According to DFT-r2SCAN, Na2Ca2NpO6 in C2/m, No. 12 has a conduction-band effective mass of 22.00 mₑ.